formula  system  theory  remark  result
reaction Co(cyclo[CCHCHCHCH])(Cp)* → Co(Cp)* + cyclo[CCHCHCHCH]* on Co(0001)  -  rev-vdW-DF2  the saddle has no imaginary mode on a rigid slab  Co-C distance in the transition state (breaking bond) 2.89 Å; net Bader charge on the adsorbate in the transition state -0.51 e; zero-point correction to the forward barrier -0.04 eV
the reaction CoCp(CO)* → Co(Cp)* + CO* on Co/Si-terminated CoSi(100)  -  rev-vdW-DF2  -  Co-C distance in the transition state (breaking bond) 2.27 Å; magnitude of the transition state's imaginary frequency (rigid slab) 88 cm-1; net Bader charge on the adsorbate in the transition state -0.61 e; zero-point correction to the forward barrier -0.03 eV
reaction Co(EtCp)* + H* → Co* + EtCpH* on Si-terminated CoSi2(111)  EtCpH: 1-ethylcyclopentadiene  rev-vdW-DF2  the saddle is only one stage's, and another may be higher; DFT didn't follow the whole path; the saddle is mainly another motion than the bond's breaking  Co-C distance in the transition state (breaking bond) 2.78 Å; C-H distance in the transition state (forming bond) 1.14 Å; magnitude of the transition state's imaginary frequency (rigid slab) 131 cm-1; net Bader charge on the adsorbate in the transition state -0.71 e; zero-point correction to the forward barrier 0.03 eV
conversion of Co(cyclo[C(CHCH₃)CHCHCHCH])* to Co* and cyclo[C(CHCH₃)CHCHCHCH]* on CoAl(110) with both Al and Co in the terminating layer  -  rev-vdW-DF2  the barrier may be far too high, as the path may not begin at the reactant's lowest pose  Co-C distance in the transition state (breaking bond) 2.36 Å; magnitude of the transition state's imaginary frequency (rigid slab) 126 cm-1; net Bader charge on the adsorbate in the transition state -1.08 e; zero-point correction to the forward barrier -0.04 eV